Compound; Space group; Method; Remark; Result
Zn5In2S8; No. 119; PBEsol+D3; -; electron effective mass 0.17 electron masses
LaPd4Au; No. 65; PET-OMat-S (machine-learned potential); -; formation energy -0.63 eV per atom
Ca6S5Te; C2/m; r²SCAN+rVV10; -; computed smallest direct gap 2.869 eV
Ti3Ir2PtAl3; P-62m; HSE; without LO-TO splitting; highest zone-center phonon 395 cm⁻¹
Ba2PdSe; R-3m; GGA-PBEsol; -; lowest optical phonon at the zone centre (negative if imaginary) 67.48 cm⁻¹
InGaAlN3; No. 186; PET-OMat-S (machine-learned potential); without LO-TO splitting; highest zone-center phonon 744 cm⁻¹
BSi2P; No. 122; HLE17; -; computed band gap 1.24 eV
V2Fe3Al; P4/mmm; AM05; doubtful: it includes the strain energy of another functional's geometry; formation energy -0.33 eV per atom